Computed values

At the r²SCAN+rVV10 level, magnesium indium sulfide (MgIn₂S₄) (R3̄m, no. 166) shows a principal EFG component V_zz at the Mg site of 0.26 ×10²¹ V/m², a Mg quadrupolar asymmetry parameter η_Q of 0.00, an abs(C_Q) for Mg of 1.26 MHz, a max. NQR freq. (Mg) of 0.378 MHz, a principal EFG component V_zz at the In site of -11.3 ×10²¹ V/m² and an In quadrupolar asymmetry parameter η_Q of 0.00.
According to r²SCAN, SnGaCaSr (Amm2, no. 38) has a Ga 4s orbital occupancy per atom of 1.5, a gallium 4s band centre (filled states only, Fermi level at zero) of -5.77 eV, a Ga 4p orbital occupancy per atom of 2.8, a gallium 4p band centre (filled states only, Fermi level at zero) of -1.54 eV, a Sn 5s orbital occupancy per atom of 1.5 and a tin 5s band centre (filled states only, Fermi level at zero) of -7.07 eV.
According to r²SCAN, thio-LISICON Li₄GeS₄ has a linear pressure coefficient of E_g of -33.1 meV/GPa, a calculated dE_g/d ln V of 1.15 eV, a calculated dE_g^dir/d ln V of 1.54 eV and a K of 34.8 GPa.
At the r²SCAN level, thallium (Tl) (Im3̄m, no. 229) (remark: metallic, and in good metals electrons carry most of the heat) shows a bulk-to-shear modulus ratio of 4.81, a speed of longitudinal sound waves of 1.91 km/s, a sound velocity v_T (shear mode) of 0.77 km/s, a mean acoustic wave velocity of 0.87 km/s, a Debye temperature (Θ_D) of 84 K and a minimum lattice thermal conductivity of 0.20 W/m-K. When Tl (P63/mmc) is measured, the transverse speed of sound is 480 m/s and the Debye temperature is 96 K (298 K, calorimetric, room temperature fit). When Tl (hcp, P63/mmc) is measured, the longitudinal speed of sound is 1630 m/s.
At the r²SCAN level, Y3AlO (Cmcm) shows a mean atomic volume of 21.6 Å³/atom.
According to r²SCAN, LaNi4Sb2 (P42/mnm) has a density of states at the Fermi level with spin-orbit coupling of 0.81 per eV per atom.
At the r²SCAN level, Be₁₇Zr₂ (R3̄m, no. 166) shows a modulus of rigidity of 152 GPa, an elastic modulus (E) of 328 GPa, a Poisson's ratio of 0.08, a D_calc of 3.12 g/cm³, a K of 131 GPa and a universal anisotropy index (5G_V/G_R + K_V/K_R − 6) of 0.02. In experiments on it, the Young's modulus is 310 GPa (266 K) and the density is 3.08 g/cm³ (given as specific gravity).
At the HSE06 level, C₂₀H₁₆Cd₂N₁₀O₁₆ (P1̄, no. 2) shows a calculated minimum direct band gap of 3.05 eV and a calculated band-gap energy (incl. SOC) of 3.05 eV.
According to r²SCAN+rVV10, La₃SbAsO (P2₁/m, no. 11) has an elastic constant C46 of 1.3 GPa.
At the r²SCAN+rVV10 level, Pa₃ScK₄Te₈ (R3̄m, no. 166) shows a calculated E_gap of 0.10 eV.
According to r²SCAN, Cr3FeB2 (Fmm2) has a net spin moment of 0.21 μ_B/atom.
At the r²SCAN+rVV10 level, CdZnTe2 (R3m) shows a modulus of rigidity of 17.9 GPa, an elastic modulus (E) of 47.5 GPa, a Poisson's ratio of 0.33, a D_calc of 5.74 g/cm³, a K of 46.1 GPa and a universal anisotropy index (5G_V/G_R + K_V/K_R − 6) of 0.83.
At the r²SCAN level, La4Si2Sb (I-42d) (remark: metallic, and in good metals electrons carry most of the heat) shows a bulk-to-shear modulus ratio of 1.88, a speed of longitudinal sound waves of 3.98 km/s, a sound velocity v_T (shear mode) of 2.22 km/s, a mean acoustic wave velocity of 2.47 km/s, a Debye temperature (Θ_D) of 236 K and a minimum lattice thermal conductivity of 0.48 W/m-K.
According to r²SCAN, RhIrPt2 (R3m) has a partial DOS of Rh 4d states at E_F per eV and Rh atom of 1.67, a partial DOS of Ir 5d states at E_F per eV and Ir atom of 1.33 and a partial DOS of Pt 5d states at E_F per eV and Pt atom of 1.25.
At the r²SCAN level, CaSiAs₂ (C2/c, no. 15) shows an E above hull of 68 meV atom⁻¹, an E_coh of 3.82 eV atom⁻¹ and a D_calc of 3.81 g/cm³.
According to r²SCAN, La2Pd6GaB (Pmmn) has a spectral extent of optical hyperbolicity of 0.00 eV and an average interband contribution to Im(ε) in the 800–2500 nm range of 36.